Calculated properties

CuGaSiP2S (P3_1) was studied in r2SCAN+rVV10, where its elastic shear modulus equals 55 GPa and its Young's modulus E equals 138 GPa.
Hf3GaN (Cmcm) was studied in PBEsol, where its elastic shear modulus equals 102 GPa and its Young's modulus E equals 255 GPa.
KZnBiSb (I4/mmm) was studied in r²SCAN, where its elastic shear modulus equals 13 GPa and its Young's modulus E equals 33 GPa.
Within r²SCAN, NiCu2Zn (I4/mmm) is found to have an elastic shear modulus of 56 GPa and a Young's modulus E of 150 GPa.